Computed values

HSE06 on r²SCAN geometries predicts that a Zn atom (neighbours O at 1.92, 1.92 and 2.06 Å; H at 1.72 Å; nearest metal In at 2.80 Å; 1.72 Å from the defect) at an O vacancy with one H 2.2 Å away (charge -1; as H on metal; the missing O was bonded to 2 In and 1 Ga; the metals nearest to the vacant site are In at 1.4 Å, In at 1.9 Å, Ga at 2.9 Å, Zn at 3.0 Å and Ga at 3.1 Å) in amorphous InGaZnO4 of low density (5.53 g/cm³) (remark: such values missed their lab check; a learned potential made the glass; it may ionize in a larger cell; metals trap two of the electrons, and in HSE06 such forms are almost never as stable as charge +1) has a ⁶⁷Zn quadrupolar coupling constant C_Q of -29.3 MHz and a η (EFG) of 0.57.
r2SCAN gives a Zn atom (bonded to 4 O; 3.60 Å from the defect) at an O vacancy holding one H (charge -1; as H on metal; the missing O was bonded to 2 In and 1 Zn; nearest metals In at 1.7 Å, Zn at 1.8 Å, In at 2.6 Å, Zn at 2.8 Å and In at 3.0 Å) in a-In-Zn-O (cation ratio In:Zn = 1:5) (remark: such values missed their lab check; a learned potential made the glass; it may ionize in a larger cell; metals trap two of the electrons, and in HSE06 such forms are almost never as stable as charge +1) a ⁶⁷Zn quadrupolar coupling constant C_Q of 16.9 MHz and a η (EFG) of 0.84.
HSE06 on r²SCAN geometries gives a Zn atom (bonded to 3 O; to 4 O without the defect; 1.77 Å from the defect) at an O vacancy with one H 3.0 Å away (charge -1; as H on metal; the missing O was bonded to 2 Ga and 1 Zn; the metals nearest to the vacant site are Zn at 1.8 Å, In at 2.0 Å, In at 2.5 Å, Ga at 3.3 Å and Ga at 3.5 Å) in amorphous In-Ga-Zn oxide (In:Ga:Zn = 2:3:1) (remark: such values missed their lab check; a learned potential made the glass; metals trap two of the electrons, and in HSE06 such forms are almost never as stable as charge +1; includes a lasting rearrangement of the glass) a ⁶⁷Zn quadrupolar coupling constant C_Q of 25.0 MHz.
LAK on r²SCAN geometries gives a Zn atom (bonded to 4 O; 3.49 Å from the defect) at an O vacancy with one H 3.5 Å away (charge -1; as H on metal; the missing O was bonded to 1 In and 3 Zn; the metals nearest to the vacant site are Zn at 1.5 Å, Zn at 2.0 Å, Zn at 2.1 Å, In at 2.1 Å and In at 3.5 Å) in amorphous In-Zn oxide (In:Zn = 1:3) (remark: such values missed their lab check; a learned potential made the glass; it may ionize in a larger cell; metals trap two of the electrons, and in HSE06 such forms are almost never as stable as charge +1) a ⁶⁷Zn quadrupolar coupling constant C_Q of 20.7 MHz.
LAK on r²SCAN geometries predicts that a Zn atom (bonded to 4 O; 2.45 Å from the defect) at interstitial H (charge +1; as a hydroxyl; nearest metals Zn at 2.3 Å, Zn at 2.4 Å, Zn at 2.5 Å, In at 2.6 Å and Zn at 2.7 Å) in a-In-Zn-O (cation ratio In:Zn = 1:2) (remark: such values missed their lab check; a learned potential made the glass; includes a lasting rearrangement of the glass) has a ⁶⁷Zn quadrupolar coupling constant C_Q of 14.5 MHz.
HSE06 on r²SCAN geometries predicts that a Zn atom (bonded to 4 O; 2.49 Å from the defect) at an O vacancy holding two H (charge +2; as one H on metal and a hydroxyl; the missing O was bonded to 2 In and 2 Zn; nearest metals In at 1.9 Å, Zn at 2.1 Å, Zn at 2.2 Å, Ga at 3.1 Å and In at 3.2 Å) in amorphous phase of In-Ga-Zn-O with 1:1:4 cation stoichiometry (remark: such values missed their lab check; a learned potential made the glass) has a ⁶⁷Zn quadrupolar coupling constant C_Q of 19.4 MHz.
r2SCAN gives a Zn atom (bonded to 4 O at 1.93 to 2.05 Å) in a-In-Zn-O (cation ratio In:Zn = 1:1) (quenched sample no. 5, free of defects) (remark: such values missed their lab check; a learned potential made the glass) a ⁶⁷Zn quadrupolar coupling constant C_Q of 16.8 MHz and a η (EFG) of 0.45.
r2SCAN gives a Zn atom (bonded to 5 O at 1.99 to 2.47 Å) in a-Ga-Zn-O (cation ratio Ga:Zn = 1:1) (quenched sample no. 7, free of defects) (remark: such values missed their lab check; a learned potential made the glass) a ⁶⁷Zn quadrupolar coupling constant C_Q of -20.6 MHz and a η (EFG) of 0.79.
LAK on r²SCAN geometries gives a Zn atom (neighbours O at 1.86, 1.93, 2.15 and 2.16 Å; nearest metal Zn at 2.81 Å; 3.08 Å from the defect) at interstitial H (charge +1; as a hydroxyl; nearest metals Zn at 2.4 Å, Ga at 2.4 Å, Zn at 2.5 Å, Zn at 2.7 Å and Ga at 2.9 Å) in a-Ga-Zn-O (cation ratio Ga:Zn = 1:2) (remark: such values missed their lab check; a learned potential made the glass) a ⁶⁷Zn quadrupolar coupling constant C_Q of -35.2 MHz and a η (EFG) of 0.23.
LAK on r²SCAN geometries gives a Zn atom (bonded to 3 O; to 4 O without the defect; 3.70 Å from the defect) at interstitial H (charge -1; as a hydroxyl; nearest metals Zn at 2.5 Å, Zn at 2.5 Å, Zn at 2.8 Å, Zn at 2.9 Å and Ga at 3.0 Å) in a-Ga-Zn-O (cation ratio Ga:Zn = 1:5) (remark: such values missed their lab check; a learned potential made the glass; metals trap two of the electrons, and in HSE06 such forms are almost never as stable as charge +1; includes a lasting rearrangement of the glass; the sign means little, as η is near 1) a ⁶⁷Zn quadrupolar coupling constant C_Q of 19.8 MHz.
r2SCAN predicts that a Zn atom (bonded to 4 O at 1.88 to 2.09 Å) in amorphous In-Ga-Zn oxide (In:Ga:Zn = 2:1:3) (defect-free, quenched sample 4) (remark: such values missed their lab check; a learned potential made the glass) has a ⁶⁷Zn quadrupolar coupling constant C_Q of -22.6 MHz and a η (EFG) of 0.49.
r2SCAN gives a Zn atom (neighbours O at 1.98, 2.00 and 2.01 Å; H at 1.63 Å; nearest metal Ga at 2.77 Å; 1.63 Å from the defect) at interstitial H (charge -1; as H on metal; nearest metals Zn at 1.6 Å, Ga at 1.8 Å, Ga at 2.9 Å, Zn at 3.1 Å and Zn at 3.2 Å) in a-Ga-Zn-O (cation ratio Ga:Zn = 2:1) (remark: such values missed their lab check; a learned potential made the glass; usually not the lowest form at this charge) a ⁶⁷Zn quadrupolar coupling constant C_Q of 17.9 MHz and a η (EFG) of 0.75.